Computed values

At the rev-vdW-DF2 level, Al(N(CH3)2)3 adsorbed on Al-terminated RuAl(100) precovered with 14.9 Al per nm² (1.61 nm² cell) (remark: the surface itself rearranges; the layer is metastable) shows a Bader net charge Q_ads of -0.40 e, a work function change upon adsorption, ΔΦ of -0.62 eV and a highest harmonic wavenumber of the adsorbate of 3041 cm^-1.